At the r²SCAN level, a Zn atom (bonded to 4 O at 1.90 to 2.25 Å) in InGaZnO4 with an amorphous structure (quenched, defect-free, sample ID 4) (remark: such values missed their lab check; a learned potential made the glass; the sign means little, as η is near 1) shows a C_Q (e²qQ/h) of ⁶⁷Zn of 27.0 MHz and a quadrupole asymmetry parameter η of 1.
At the r²SCAN level, a Zn atom (bonded to 4 O; 3.61 Å from the defect) at interstitial H (charge +1; as a hydroxyl; nearest metals Ga at 2.3 Å, Ga at 2.5 Å, Zn at 2.7 Å, Ga at 3.3 Å and In at 3.3 Å) in amorphous In-Ga-Zn oxide (In:Ga:Zn = 2:1:2) (remark: such values missed their lab check; a learned potential made the glass; includes a lasting rearrangement of the glass) shows a C_Q (e²qQ/h) of ⁶⁷Zn of 17.4 MHz and a quadrupole asymmetry parameter η of 0.56.
According to r²SCAN, a Zn atom (bonded to 4 O; 3.37 Å from the defect) at interstitial H (charge +1; as a hydroxyl; nearest metals Zn at 2.4 Å, In at 2.7 Å, In at 2.7 Å, Zn at 2.8 Å and In at 2.9 Å) in a-InZnO (In:Zn = 2:1) (remark: such values missed their lab check; a learned potential made the glass; includes a lasting rearrangement of the glass; the sign means little, as η is near 1) has a C_Q (e²qQ/h) of ⁶⁷Zn of 20.6 MHz and a quadrupole asymmetry parameter η of 0.94.
According to r²SCAN, a Zn atom (bonded to 4 O; 2.52 Å from the defect) at an O vacancy holding one H (charge +1; as H on metal; the missing O was bonded to 4 Zn; nearest metals Zn at 1.8 Å, Zn at 2.0 Å, Zn at 2.5 Å, Zn at 3.0 Å and Ga at 3.0 Å) in a-GaZnO (Ga:Zn = 1:2) (remark: such values missed their lab check; a learned potential made the glass) has a C_Q (e²qQ/h) of ⁶⁷Zn of 32.4 MHz and a quadrupole asymmetry parameter η of 0.40.
According to r²SCAN, a Zn atom (bonded to 5 O; to 4 O without the defect; 3.88 Å from the defect) at interstitial H (charge -1; as H on metal; nearest metals Zn at 1.6 Å, Zn at 1.9 Å, Zn at 2.6 Å, Zn at 2.8 Å and Zn at 2.9 Å) in a-InGaZnO (In:Ga:Zn = 1:1:4) (remark: such values missed their lab check; a learned potential made the glass; usually not the lowest form at this charge; includes a lasting rearrangement of the glass) has a C_Q (e²qQ/h) of ⁶⁷Zn of -13.3 MHz and a quadrupole asymmetry parameter η of 0.40.
At the HSE06 on r²SCAN geometries level, a Zn atom (neighbours O at 1.89, 1.95 and 2.01 Å; H at 1.71 Å; nearest metal Zn at 2.75 Å; 1.71 Å from the defect) at an O vacancy holding two H (charge 0; as two H on metals; the missing O was bonded to 1 In and 3 Zn; nearest metals Zn at 2.0 Å, Zn at 2.1 Å, In at 2.4 Å, Zn at 2.6 Å and Zn at 2.6 Å) in a-InZnO (In:Zn = 1:5) (remark: such values missed their lab check; a learned potential made the glass; the sign means little, as η is near 1) shows a C_Q (e²qQ/h) of ⁶⁷Zn of -15.9 MHz and a quadrupole asymmetry parameter η of 1.
According to HSE06 on r²SCAN geometries, a Zn atom (bonded to 4 O; 2.97 Å from the defect) at interstitial H (charge +1; as a hydroxyl; nearest metals Zn at 2.4 Å, Zn at 2.6 Å, In at 2.7 Å, In at 2.9 Å and Zn at 3.0 Å) in a-InGaZnO (In:Ga:Zn = 5:1:6) (remark: such values missed their lab check; a learned potential made the glass) has a C_Q (e²qQ/h) of ⁶⁷Zn of 31.5 MHz.
According to r²SCAN, a Zn atom (with a share of the trapped electrons; neighbours O at 2.00, 2.18 and 2.19 Å; nearest metal In at 2.56 Å; 1.62 Å from the defect) at an O vacancy holding one H (charge -1; as H on metal; the missing O was bonded to 1 In and 2 Zn; nearest metals Zn at 1.6 Å, Zn at 1.9 Å, In at 2.0 Å, Zn at 3.0 Å and Zn at 3.1 Å) in a-InGaZnO (In:Ga:Zn = 1:1:2) (remark: such values missed their lab check; a learned potential made the glass; it may ionize in a larger cell; metals trap two of the electrons, and in HSE06 such forms are almost never as stable as charge +1) has a C_Q (e²qQ/h) of ⁶⁷Zn of -22.8 MHz and a quadrupole asymmetry parameter η of 0.78.
At the LAK on r²SCAN geometries level, a Zn atom (bonded to 4 O; to 5 O without the defect; 2.33 Å from the defect) at interstitial H (charge -1; as a hydroxyl; nearest metals Zn at 2.2 Å, Zn at 2.3 Å, Zn at 2.4 Å, Zn at 2.6 Å and In at 2.8 Å) in a-InZnO (In:Zn = 1:3) (remark: such values missed their lab check; a learned potential made the glass; it may ionize in a larger cell; metals trap two of the electrons, and in HSE06 such forms are almost never as stable as charge +1) shows a C_Q (e²qQ/h) of ⁶⁷Zn of 15.4 MHz.
According to HSE06 on r²SCAN geometries, a Zn atom (bonded to 4 O; to 5 O without the defect; 3.42 Å from the defect) at interstitial H (charge -1; as a hydroxyl; nearest metals Zn at 2.5 Å, In at 2.8 Å, In at 2.8 Å, Ga at 3.0 Å and Ga at 3.1 Å) in a-InGaZnO (In:Ga:Zn = 4:1:1) (remark: such values missed their lab check; a learned potential made the glass; it may ionize in a larger cell; metals trap two of the electrons, and in HSE06 such forms are almost never as stable as charge +1) has a C_Q (e²qQ/h) of ⁶⁷Zn of -28.6 MHz.
At the HSE06 on r²SCAN geometries level, a Zn atom (bonded to 3 O and 1 H; to 4 O without the defect; 1.78 Å from the defect) at an O vacancy holding two H (charge 0; as two H on metals; the missing O was bonded to 1 In, 1 Ga and 2 Zn; nearest metals Ga at 1.8 Å, Zn at 1.8 Å, Zn at 2.5 Å, In at 2.9 Å and Zn at 3.5 Å) in amorphous In-Ga-Zn oxide (In:Ga:Zn = 1:3:6) (remark: such values missed their lab check; a learned potential made the glass; includes a lasting rearrangement of the glass) shows a C_Q (e²qQ/h) of ⁶⁷Zn of 25.7 MHz.
According to r²SCAN, a Zn atom (bonded to 4 O and 1 H; to 4 O without the defect; 2.06 Å from the defect) at interstitial H (charge -1; as H on metal; nearest metals Zn at 1.7 Å, Zn at 2.1 Å, Ga at 2.5 Å, In at 3.2 Å and Zn at 3.4 Å) in a-InGaZnO (In:Ga:Zn = 1:3:2) (remark: such values missed their lab check; a learned potential made the glass; usually not the lowest form at this charge) has a C_Q (e²qQ/h) of ⁶⁷Zn of 17.8 MHz and a quadrupole asymmetry parameter η of 0.81.
According to HSE06 on r²SCAN geometries, a Zn atom (bonded to 5 O at 1.95 to 2.23 Å) in amorphous In-Ga-Zn oxide (In:Ga:Zn = 3:1:2) (defect-free, quenched sample 7) (remark: such values missed their lab check; a learned potential made the glass) has a C_Q (e²qQ/h) of ⁶⁷Zn of 25.8 MHz.
At the HSE06 on r²SCAN geometries level, a Zn atom (with a share of the trapped electrons; neighbours O at 1.96, 2.01 and 2.07 Å; nearest metal In at 2.59 Å; 3.77 Å from the defect) at an O vacancy holding one H (charge -1; as H on metal; the missing O was bonded to 2 In and 2 Zn; nearest metals Zn at 1.9 Å, In at 1.9 Å, Zn at 2.3 Å, In at 2.6 Å and Zn at 3.7 Å) in a-InGaZnO (In:Ga:Zn = 2:1:3) (remark: such values missed their lab check; a learned potential made the glass; it may ionize in a larger cell; metals trap two of the electrons, and in HSE06 such forms are almost never as stable as charge +1) shows a C_Q (e²qQ/h) of ⁶⁷Zn of 15.4 MHz and a quadrupole asymmetry parameter η of 0.38.
At the HSE06 on r²SCAN geometries level, a Zn atom (bonded to 3 O; to 4 O without the defect; 1.54 Å from the defect) at an O vacancy (charge 0; the missing O was bonded to 2 Ga and 1 Zn; nearest metals Zn at 1.5 Å, Ga at 1.6 Å, Ga at 2.3 Å, Ga at 2.5 Å and Ga at 3.4 Å) in a-InGaZnO (In:Ga:Zn = 2:1:1) (remark: such values missed their lab check; a learned potential made the glass) shows a C_Q (e²qQ/h) of ⁶⁷Zn of -8.1 MHz.
According to r²SCAN, a Zn atom (bonded to 5 O; 3.86 Å from the defect) at an O vacancy holding one H (charge -1; as H on metal; the missing O was bonded to 1 In, 2 Ga and 1 Zn; nearest metals Zn at 1.5 Å, Ga at 1.8 Å, Ga at 2.1 Å, Zn at 2.6 Å and In at 3.6 Å) in a-InGaZnO (In:Ga:Zn = 2:3:1) (remark: such values missed their lab check; a learned potential made the glass; metals trap two of the electrons, and in HSE06 such forms are almost never as stable as charge +1; the sign means little, as η is near 1) has a C_Q (e²qQ/h) of ⁶⁷Zn of 18.4 MHz and a quadrupole asymmetry parameter η of 0.93.
According to LAK on r²SCAN geometries, a Zn atom (bonded to 4 O; 3.05 Å from the defect) at an O vacancy holding one H (charge +1; as H on metal; the missing O was bonded to 3 In; nearest metals In at 2.1 Å, In at 2.3 Å, In at 2.4 Å, In at 2.9 Å and Zn at 3.2 Å) in a-InGaZnO (In:Ga:Zn = 10:1:1) (remark: such values missed their lab check; a learned potential made the glass) has a C_Q (e²qQ/h) of ⁶⁷Zn of 18.5 MHz.
According to HSE06 on r²SCAN geometries, a Zn atom (bonded to 4 O; 3.91 Å from the defect) at interstitial H (charge -1; as H on metal; nearest metals Ga at 1.6 Å, Zn at 2.0 Å, Zn at 2.8 Å, Zn at 2.9 Å and Zn at 3.1 Å) in a-GaZnO (Ga:Zn = 1:5) (remark: such values missed their lab check; a learned potential made the glass; usually not the lowest form at this charge; includes a lasting rearrangement of the glass) has a C_Q (e²qQ/h) of ⁶⁷Zn of 24.6 MHz.